{"formula": "CuCo7", "sg": "P-6m2", "xc": "SevenNet-l3i5 (machine-learned potential)", "bulk modulus [GPa]": 172}
{"formula": "WSnPt2S8", "sg": "C2/m, No. 12", "xc": "PET-OMat-S (machine-learned potential)", "bulk modulus [GPa]": 42}
{"formula": "Pd5GaP", "sg": "P4/mmm, No. 123", "xc": "MACE-MPA-0 (machine-learned potential)", "bulk modulus [GPa]": 152}
{"formula": "Ni3N", "sg": "P6322", "xc": "r2SCAN meta-GGA", "bulk modulus [GPa]": 222}
{"formula": "ScInO3", "sg": "Pmn21", "xc": "MACE-MPA-0+D3(BJ) (machine-learned potential)", "bulk modulus [GPa]": 158}
{"formula": "Zr6C", "sg": "P-31m", "xc": "HISS", "bulk modulus [GPa]": 112}
{"formula": "Mg2NiCd", "sg": "Fm-3m, No. 225", "xc": "DFT (PBEsol)", "bulk modulus [GPa]": 73}
{"formula": "Zr5Tl", "sg": "Amm2, No. 38", "xc": "PET-OMat-S (machine-learned potential)", "bulk modulus [GPa]": 92}
{"formula": "ZrMn2Pd9", "sg": "P4/mmm", "xc": "PET-OMat-S (machine-learned potential)", "bulk modulus [GPa]": 144}
{"formula": "Ta2Nb3Pd", "sg": "Cmmm, No. 65", "xc": "DFT (PBEsol)", "bulk modulus [GPa]": 200}
{"formula": "Mg2Hg2S3Se", "sg": "Cmm2, No. 35", "xc": "r2SCAN meta-GGA", "bulk modulus [GPa]": 56}
{"formula": "Ni2Ir4GaAl", "sg": "P4/mmm, No. 123", "xc": "DFT-LDA", "remark": "doubtful", "bulk modulus [GPa]": 288}
{"formula": "TiTaRu2Si4", "sg": "P4mm, No. 99", "xc": "PET-OMat-S (machine-learned potential)", "bulk modulus [GPa]": 135}
{"formula": "Mn5Pt", "sg": "C2/m, No. 12", "xc": "PET-OMat-S (machine-learned potential)", "bulk modulus [GPa]": 122}
{"formula": "Ru5RhPt2", "sg": "P3m1, No. 156", "xc": "PET-OMAD-S (machine-learned potential)", "bulk modulus [GPa]": 304}
{"formula": "Sr4Al5Si", "sg": "Amm2, No. 38", "xc": "DFT (PBEsol)", "bulk modulus [GPa]": 35}
{"formula": "Ba4AsCl5", "sg": "Immm, No. 71", "xc": "DFT (PBEsol)", "bulk modulus [GPa]": 28}
{"formula": "VGaO2", "sg": "R-3m, No. 166", "xc": "MACE-MPA-0 (machine-learned potential)", "remark": "doubtful: it relaxed to a cell whose proportions differ from the given one's by over 8%", "bulk modulus [GPa]": 87}
{"formula": "TlGaF6", "sg": "R-3", "xc": "SevenNet-l3i5 (machine-learned potential)", "bulk modulus [GPa]": 27}
{"formula": "Sr2Hg3ZnGa4", "sg": "P-4m2, No. 115", "xc": "r2SCAN meta-GGA", "bulk modulus [GPa]": 54}
{"formula": "KLaIn2Cl6", "sg": "R3, No. 146", "xc": "DFT (PBEsol)", "bulk modulus [GPa]": 13}
{"formula": "spinel nickel orthogermanate", "lab value": "bulk modulus = 203 GPa", "xc": "HSE06 hybrid DFT", "bulk modulus [GPa]": 207}
{"formula": "antimony selenide iodide", "sg": "P63mc, No. 186", "xc": "rev-vdW-DF2", "bulk modulus [GPa]": 23}
{"formula": "Sr4As2ClBr", "sg": "P-1, No. 2", "xc": "PET-MAD-S 1.6+D3(BJ) (machine-learned potential)", "bulk modulus [GPa]": 35}
{"formula": "Ag3SnF7", "sg": "R3m, No. 160", "xc": "PET-MAD-S 1.6 (machine-learned potential)", "bulk modulus [GPa]": 58}
{"formula": "Mg2Pd6B", "sg": "Fm-3m, No. 225", "xc": "PET-MAD-S 1.6 (machine-learned potential)", "bulk modulus [GPa]": 134}
{"formula": "HfNb3N2", "sg": "P4mm, No. 99", "case": "lattice parameters set to HfW3N2 values", "xc": "DFT (PBEsol)", "bulk modulus [GPa]": 311}
{"formula": "CaLiP", "sg": "P63/mmc, No. 194", "xc": "DFT (PBEsol)", "bulk modulus [GPa]": 53}
{"formula": "Nb3RuMo4", "sg": "P4/mmm, No. 123", "xc": "HSE06 hybrid DFT", "bulk modulus [GPa]": 251}
{"formula": "Y2OsPt3Si4", "sg": "P-4m2, No. 115", "xc": "SevenNet-l3i5 (machine-learned potential)", "bulk modulus [GPa]": 168}
{"formula": "SrAg4Ge3", "sg": "P4/mmm, No. 123", "case": "lattice parameters set to SrZn4Ge3 values", "xc": "DFT (PBEsol)", "bulk modulus [GPa]": 108}
{"formula": "Mg3BeN2O", "sg": "P4/mmm", "xc": "DFT (PBEsol)", "bulk modulus [GPa]": 131}